SrMn₂O₃ (P-3m1, No. 164)
functional: r2SCAN+U
net magnetic moment: 0.00 μB/atom

Cs(OF2)(PF6) (P21/c)
functional: r2SCAN+rVV10
net magnetic moment: 0.00 μB/atom

Rb2PdAs2 (Cmcm)
functional: r2SCAN+rVV10
net magnetic moment: 0.00 μB/atom

Y2CoAl8 (P4/mmm)
functional: r²SCAN
net magnetic moment: 0.00 μB/atom

CaYC (R3m, No. 160)
functional: rev-vdW-DF2
net magnetic moment: 0.00 μB/atom

WOCl₂ (Immm, No. 71)
functional: r2SCAN+U+rVV10
net magnetic moment: 0.00 μB/atom

BaAg₂(O₂)Br₂ (I4/mmm, No. 139)
functional: r2SCAN+rVV10
net magnetic moment: 0.00 μB/atom

Ge₃TeSe₂ (P3m1, No. 156)
functional: HSE06+D3
net magnetic moment: 0.00 μB/atom

Na₉Ho₈F₃₃ (P1, No. 1)
functional: r²SCAN
remark: 4f moments left out
net magnetic moment: 0.00 μB/atom

Sc₃SiSe₂ (Immm, No. 71)
functional: r2SCAN+rVV10
net magnetic moment: 0.00 μB/atom

BeGa₂O₄ (I-42d, No. 122)
functional: HSEsol
net magnetic moment: 0.00 μB/atom

PbSc₃Te₆ (C2/m, No. 12)
functional: r²SCAN
net magnetic moment: 0.00 μB/atom

MnPdO₄ (P2/m, No. 10)
functional: r2SCAN+U
net magnetic moment: 0.00 μB/atom

PbGa₂O₅ (Cmcm, No. 63)
functional: HSE
net magnetic moment: 0.00 μB/atom

LaMg₃Sb₅Se₆S₆ (Cm, No. 8)
functional: r2SCANh
net magnetic moment: 0.00 μB/atom

NaMnHTe (P-6m2)
functional: r2SCAN+rVV10
net magnetic moment: 0.00 μB/atom